formula, space group, case, theory, remark, isotropic ⁵¹V hyperfine coupling constant [MHz], ⁵¹V anisotropic hyperfine coupling constant b (A∥ = A_iso + 2b) [MHz]
4H-SiC, P6_3mc, "P-on-Si substitution paired with a vanadium-on-Si substitution, 4H polytype, charge +1, spin 1/2, on the quasi-cubic site of Si and the quasi-cubic site of Si, about C1 symmetry, nucleus: V with 4 C at 1.95 to 2.00 Å, part of the defect and with the most spin", hybrid DFT (HSE06), "transition-metal guests' couplings missed their lab check; the orbital term is left out, and may be large", -60.9, -81.8